{"compound": "Na₃NbS₄", "space_group": "Fdd2", "system": "(010) surface plane, S-terminated, with NaS₃ beneath, from the bulk band edges", "method": "r2SCAN", "ionization energy [eV]": 6.53}
{"compound": "Ba₄HfO₆", "space_group": "R3̄c", "system": "(011̄2) surface plane, O-terminated, with Ba and HfO beneath, from the bulk band edges", "method": "r2SCAN", "ionization energy [eV]": 4.57}
{"compound": "LaAsTe", "space_group": "Pnma", "system": "(102) surface plane, terminated by a half-occupied layer of As, with As beneath, from the bulk band edges", "method": "HSE06", "ionization energy [eV]": 5.17}
{"compound": "MgNb2O4", "space_group": "Pbcm", "system": "(011) surface, ending in half a plane of Nb over 2 O, MgNb, 2 O and Nb, from the bulk band edges", "method": "HSE06", "ionization energy [eV]": 4.05}
{"compound": "SrYCuSe₂S", "space_group": "Cmcm", "system": "(001) surface plane, terminated by a half-occupied layer of SrCuS, with Se beneath, from the bulk band edges", "method": "r2SCAN", "ionization energy [eV]": 4.72}
{"compound": "Pd2US4", "space_group": "I41/a", "system": "(101) surface, ending in S over S and US, from the bulk band edges", "method": "r2SCAN", "ionization energy [eV]": 5.94}
{"compound": "LaAu₃F₁₂", "space_group": "R3̄c", "system": "(101̄4) surface plane, terminated by F (out of AuF₂), with F, AuF (out of AuF₂) and F beneath, from the bulk band edges", "method": "r2SCAN", "ionization energy [eV]": 8.56}
{"compound": "BaLa₂S₄", "space_group": "Pnma", "system": "(100) surface plane, Ba-terminated, with S beneath, from the bulk band edges", "method": "HSE06", "ionization energy [eV]": 4.78}
{"compound": "TlTaS3", "space_group": "Pnma", "system": "(101) surface, ending in Tl (out of TlS2) over S, Tl, 2 S (out of TlS2) and Ta, from the bulk band edges", "method": "r2SCAN", "ionization energy [eV]": 4.66}
{"compound": "yttrium sulfide", "space_group": "Pnma", "system": "(001) surface plane, Y-terminated, with S beneath, from the bulk band edges", "method": "HSE06", "ionization energy [eV]": 4.97}
{"compound": "C₁₂H₁₂Cl₄Cu₂N₆", "space_group": "C2/c", "system": "(110) surface plane, H-terminated, with H (out of CH₂), N, H, CH (out of CH₂), C and 2 C beneath, from the bulk band edges", "method": "r²SCAN+rVV10", "ionization energy [eV]": 5.39}
{"compound": "InAl2As3", "space_group": "Cc", "system": "(101) surface, ending in As over InAl2As, from the bulk band edges", "method": "r²SCAN+rVV10", "ionization energy [eV]": 5.43}
{"compound": "MgGa₂F₆", "space_group": "C2/c", "system": "(111̄) surface plane, terminated by a half-occupied layer of Ga₂F₂, with Ga beneath, from the bulk band edges", "method": "HSE06", "ionization energy [eV]": 7.80}
{"compound": "geikielite (MgTiO3)", "space_group": "R-3", "system": "(01-12) surface, ending in O over O and MgTi, from the bulk band edges", "method": "HSE06", "ionization energy [eV]": 7.63}
{"compound": "Ag₂HgSiSe₄", "space_group": "I4̄2m", "system": "(103) surface plane, Ag-terminated, with Se beneath, from the bulk band edges", "method": "r²SCAN+rVV10", "ionization energy [eV]": 5.53}
{"compound": "Ag(AsF₆)F", "space_group": "Pnma", "system": "(001) surface plane, terminated by 2 F (out of AsF₂), with F, As (out of AsF₂) and F beneath, from the bulk band edges", "method": "r2SCAN", "ionization energy [eV]": 9.86}
{"compound": "terbium iron borate", "space_group": "R32", "system": "(011̄2) surface plane, O-terminated, with TbBO (out of TbFeB₂O₂) and O beneath, from the bulk band edges", "method": "HSE06", "remark": "4f levels left out", "ionization energy [eV]": 7.81}
{"compound": "Y₂ZnSe₄ spinel", "system": "(110) surface plane, terminated by a half-occupied layer of YSe₂, with YZnSe₂ beneath, from the bulk band edges", "method": "HSE06", "ionization energy [eV]": 6.24}
{"compound": "Sr₂HfGeO₆", "space_group": "P4/mmm", "system": "(001) surface plane, SrO-terminated, with GeO₂ beneath, from the bulk band edges", "method": "HSE06", "ionization energy [eV]": 4.72}
{"compound": "MgSn₂F₆", "space_group": "P2₁/c", "system": "(011) surface plane, F-terminated, with F and Sn beneath, from the bulk band edges", "method": "HSE06", "ionization energy [eV]": 6.81}
{"compound": "MgMo2O4", "space_group": "Fd-3m", "system": "(100) surface, ending in half a plane of Mo2O4 over Mg, from the bulk band edges", "method": "r²SCAN+U", "ionization energy [eV]": 5.77}
{"compound": "ordered CdGe₀.₅Si₀.₅As₂", "space_group": "I4̄", "system": "(001) surface plane, terminated by a half-occupied layer of As, with CdSi beneath, from the bulk band edges", "method": "HSE06", "ionization energy [eV]": 5.44}
{"compound": "Na₂UO₂(BO₃)", "space_group": "Cmcm", "system": "(110) surface plane, O-terminated, with U beneath, from the bulk band edges", "method": "HSE06", "ionization energy [eV]": 5.15}
{"compound": "ScMnAsO", "space_group": "P4/nmm", "system": "(102) surface, ending in MnO over As, from the bulk band edges", "method": "HSE06", "ionization energy [eV]": 4.70}